Within PBEsol on HSE06 geometries, a pair made of substitutional niobium on the hafnium site and substitutional strontium on the hafnium site (NbHf–SrHf) in monoclinic HfO2 in P21/c, No. 14 (defect charge -2, electron spin 1/2, point symmetry ~C1) is found to have a net spin on all the Hf atoms of 0.10 electrons, a net spin on all the Nb atoms of 0.66 electrons, a net spin on all the O atoms of 0.24 electrons and a net spin on all the Sr atoms of 0.00 electrons.